Crystal	Case	Theory	Remark	Classical activation energy for hole capture at charge 0, from the CC diagram [eV]	Marcus-theory energy barrier to hole capture, initial charge 0 [eV]
monoclinic HfO<sub>2</sub>	Sc<sub>Hf</sub>-H<sub>i</sub>, total magnetization (μB): 1 for q = +1, 0 for q = 0	DD-r²SCAN	the host also self-traps holes; from an extrapolated curve; such barriers missed their lab check, and real ones can be far lower	0.02	0.03